First-principles data

According to DFT (r2SCAN), tetragonal Hf4NbC5(110) surface (I4/mmm) (9.1 Å film) has a computed bandgap energy of 0.00 eV.
At the DFT-PBE level, a 2D slab of Hf3TiSe8 shows an a-axis length of 7.445 Å and a geometric thickness (center to center of the outermost atoms) of 3.189 Å.
According to PBE+D3(BJ), a 2D slab of trigonal CaPb3I8 (P-3m1) (1 layer) has a CBM depth below vacuum of 3.56 eV.
At the PET-OMat-S (machine-learned potential) level, a neutral Ni vacancy in RuNi2AgAl4 (R-3m) (32-atom cell, from the pure elements) shows a defect formation enthalpy ΔHf of 1.33 eV.
At the DFT-PBEsol level, Ru substituting for Fe (next to 4 Fe, 2 Ni, 2 Pd and 4 Pt) in Fe3PtPdNi (Amm2) (1 in 18) shows an energy of substitution of 0.70 eV.
According to DFT-PBE, monoclinic Pb2Si4C5Ge (Pm) has a mean Pb–neighbor distance (4 nearest neighbors) of 2.351 Å.
According to PET-OMat-S (machine-learned potential), hexagonal V2CrTa3C6 (P-6) has an incompressibility of 267 GPa.
According to DFT-PBEsol, monoclinic Hf2Zr3N5 (C2/m) has a DOS near EF (about ±0.4 eV) of 0.320 states/eV per atom.
At the DFT (LDA) level, the (100) surface of Sc2Ni2Sn (P4/mbm) (7.0 Å film) shows a DOS near EF (about ±0.2 eV) of 0.726 states/eV per atom.
According to DFT-PBE, orthorhombic SnGe2C3(010) surface (Imm2) (10.0 Å film, hydrogen-capped) (remark: doubtful: it includes the strain energy of another functional's geometry) has a surface energy γ relative to the bulk crystal and gas-phase H2 of -0.328 J/m2.
According to DFT-PBEsol, a neutral Mo-on-Zr antisite (Mo_Zr) (site 1 of 2) in orthorhombic HfZr2MoB8 (Pmmm) (24-atom cell) has a DOS near EF (about ±0.4 eV) of 0.322 states/eV per atom.
According to EAM (force field), rhombohedral CoCu(11-20) surface (R-3m) (5.0 Å film) has a surface formation energy of 1.99 J/m2.
At the TPSS level, TiGaAl (I-4m2) shows a DOS near EF (about ±0.4 eV) of 0.439 states/eV per atom.
According to DFT-PBE, cubic BeFeCoSi(110) surface (F-43m) (3.8 Å film) (remark: doubtful) has a DOS near EF (about ±0.2 eV) of 1.474 states/eV per atom.
According to TPSS, orthorhombic Na2BiSbSe4 (Imma) (remark: doubtful: it includes the strain energy of another functional's geometry) has an energy relative to the composition-weighted average of NaBiSe2 and NaSbSe2 in their Fd-3m forms of 1.099 meV atom⁻¹.
According to DFT-PBEsol, oP10-iron tetraboride(010) surface (7.9 Å film) has a surface formation energy of 3.90 J/m2.